Formula	Space group	System	Method	Remark	Result
PtSnO4	P2/m	-	B3LYP	doubtful	calculated widest gap near the Fermi level 1.554 eV; calculated gap between filled and empty levels 1.554 eV
SnAgNi2	Ama2	-	rMS-RPBEl	doubtful: it includes the strain energy of another functional's geometry	energy of formation 0.00 eV/atom
C11b AlCr2	I4/mmm	sodium at the chromium position, site fraction 1/18	DFT (r2SCAN)	-	substitution energy 3.70 eV
HfTe	-	slab cut parallel to the (11-20) plane, t ≈ 7 Å, outermost Te atoms replaced with Se	DFT (r2SCAN)	-	ionization energy 3.57 eV
Y2Mg3Si3N8	Pm	tin at the silicon position (site 2 of 2), site fraction 1/6	vdW-DF2	-	calculated widest gap near the Fermi level 1.214 eV; calculated gap between filled and empty levels 1.214 eV
Zn2MgTe3	I-4m2	(100) slab, d_slab = 8.7 Å	DFT (r2SCAN)	-	surface energy 0.32 J/m2
Zr2Hf3S5Se5	Cm	2D sheet, 2L	DFT-LDA	doubtful	electron affinity 5.36 eV
AlRuVTa	F-43m	(110) slab, d_slab = 8.7 Å	DFT (r2SCAN)	-	density of states within about 0.2 eV of the Fermi level 0.624 states/eV per atom; spin polarisation near the Fermi level 9.76 %; largest spin moment on one atom 2.338 μB
Ni8Ti	I4/mmm	(110) slab, d_slab = 15.8 Å	DFT (r2SCAN)	-	surface energy 2.50 J/m2
In7NP6	Cm	tin at the phosphorus position (site 3 of 3), site fraction 1/12	r²SCAN+D3(BJ)-ATM	-	substitution energy 1.88 eV
Cd5Sc6Si	Cmmm	-	DFT (PBEsol)	-	volume 20.4 Å³/atom
Pt2NbMg	P4/mmm	(110) slab, d_slab = 6.1 Å	DFT (PBEsol)	-	work function 4.42 eV
Mn6CN2	P-31m	neutral nitrogen interstitial, cell size N_atoms = 27	DFT-LDA	-	density of states within about 0.4 eV of the Fermi level 0.977 states/eV per atom; spin polarisation near the Fermi level 5.81 %; net spin moment of the cell 31.41 μB; largest spin moment on one atom 1.907 μB
GaSc4GeC2	P-6m2	(11-20) slab, d_slab = 8.2 Å	hybrid DFT (HSE06)	doubtful	density of states within about 0.2 eV of the Fermi level 0.202 states/eV per atom
V2Pt9Ga	P4/mmm	-	DFT (PBEsol)	-	lattice constant a 3.869 Å; lattice constant c 11.66 Å
orthorhombic Cu2GeSe3	Imm2	ruthenium at the copper position, site fraction 1/10	vdW-DF-C09	doubtful: it includes the strain energy of another functional's geometry	substitution energy 1.66 eV
Bi2Au9La	C2/m	arsenic at the bismuth position, site fraction 1/6	SOGGA	-	density of states within about 0.4 eV of the Fermi level 0.412 states/eV per atom
Na3HF2	P-3m1	-	HSEsol	-	volume 12.5 Å³/atom
MnCsAs	P4/nmm	antimony at the manganese position, site fraction 1/8	hybrid DFT (HSE06)	doubtful: the cell's symmetry or starting geometry may have kept it from a lower structure	density of states within about 0.4 eV of the Fermi level 0.192 states/eV per atom; spin polarisation near the Fermi level -13.13 %; net spin moment of the cell 5.481 μB
orthorhombic perovskite ZnGeO3	-	-	GW (G0W0@r²SCAN)	-	calculated widest gap near the Fermi level 4.349 eV; calculated gap between filled and empty levels 4.349 eV
Al4W	Cm	germanium at the aluminum position (site 2 of 7), site fraction 1/24	MACE-MPA-0 (machine-learned potential)	-	substitution energy 0.66 eV
BiSnSc4N2	P-6m2	(11-20) slab, d_slab = 8.3 Å	HSE12s	doubtful: it includes the strain energy of another functional's geometry	surface energy 1.24 J/m2
IrCo4Ni3	P3m1	(11-20) surface, 5.1 Å film	DFT (r2SCAN)	-	work function 4.55 eV
NiPd2Te6	C2/m	-	DFT (PBEsol)	-	lowest optical phonon at the zone centre (negative if imaginary) 45.58 cm⁻¹